First-principles data

At the HSE06 ΔSCF on r2SCAN geometries level, an O atom (neighbours Ga at 1.82 Å (which has 4 O), In at 2.13 Å (3 O), In at 2.20 Å (6 O); 2.95 Å from the defect) at an O vacancy holding one H (charge -1; as H on metal; the missing O was bonded to 2 In and 1 Zn; nearest metals Zn at 1.7 Å, In at 1.7 Å, In at 2.3 Å, Zn at 3.2 Å and In at 3.3 Å) in amorphous InGaZnO4 of low density (5.53 g/cm³) (remark: not checked against measurements; a learned potential made the glass; metals trap two of the electrons, and in HSE06 such forms are almost never as stable as charge +1; without the cell's charged background, about 0.2 eV higher per unit of positive charge) shows an O 1s core-level shift (CLS) from the mean O binding energy in the pristine film of -0.36 eV.
According to optB88-vdW//r2SCAN+rVV10, MoO2Cl2 adsorbed on a full inhibitor layer of (dimethylamino)trimethylsilane (bound by SiMe3(NMe2) + H* → SiC3H9* + C2H7N; 3.0 per nm²), less one molecule per cell, on hydroxylated monoclinic ZrO2(-111), with 4.5 bridging OH per nm² (1.33 nm² cell) (remark: not checked against measurements; includes a rearrangement of the surface) has an energy of molecular adsorption, with negative values meaning bound of -1.93 eV.